K2ZrCl4Br2 [I4/m]; DD-r2SCANH; computed smallest valence-to-conduction band gap at the same k-point: 6.282 eV
BaNbF₆ [Fm3̄m, no. 225]; SOGGA; computed band gap: 0.0 eV
Cd$_6$MgZnS$_6$Se$_2$ [Fmm2], biaxially strained by +3.6% in the (010) plane, cell otherwise fixed; PET-MAD-S 1.6 (machine-learned potential); strain energy E$_s$: 25.01 meV per atom; ⟨σ$_∥$⟩ (tension positive): 4.123 GPa
Fe$_5$Hg [Cmmm]; BEEF-vdW (remark: doubtful: it includes the strain energy of another functional's geometry); formation energy from the elements: 0.3 eV per atom
Mo4SSe3Te4 [Cm]; rev-vdW-DF2; reciprocal of the direction-averaged inverse hole effective mass: 1.816 m₀
ZnSbAs [P2$_1$3], external pressure of 1 GPa; DFT (r2SCAN); density of states within about 0.4 eV of the Fermi energy: 0.504 states/eV per atom
Pd$_8$Cu [I4/mmm]; r2SCAN+rVV10; density of states within about 0.2 eV of the Fermi energy: 1.474 states/eV per atom
Zr$_2$AlO [P6$_3$/mmc]; hybrid DFT (HSE06) (remark: without LO-TO splitting); top zone-centre optical mode: 474 cm^-1